First-principles data

compound	space group	case	theory	energy relative to the R3m ordering with 43% unlike pairs [meV atom⁻¹]
rhombohedral Ta2Nb2SiC2	R3m, No. 160	R3m order with 14% unlike pairs	PET-MAD-S 1.6 (machine-learned potential)	-0.665